Calculated properties

r2SCAN on HSE06 geometries run on cubic Y2O3, substitutional Zr on the Y site paired with substitutional Ca on the Y site (ZrY–CaY), charge -1, spin 1/2, on the Y site with 6 O at a mean 2.28 Å and the Y site with 6 O at a mean 2.28 Å, about C1 symmetry, nucleus: Ca with 6 O at 2.35 to 2.44 Å, part of the defect, 3.57 Å from the atom with the most spin finished: quadrupole coupling eQVzz/h of ⁴³Ca = -4.13 MHz, net spin on the atom (in its Voronoi cell) = 0.001 electrons